MnNi10 (space group C2/m), +1.2% uniaxial strain along [010] / vdW-DF2 / D(E) averaged from about 0.4 eV below to about 0.4 eV above EF 1.464 states/eV per atom / spin polarization P close to the Fermi level -30.54 % / largest on-site spin moment 2.930 Bohr magnetons
Hf₄IrRhCo₂ (space group Amm2, no. 38) / HISS / theoretical bandgap 0.00 eV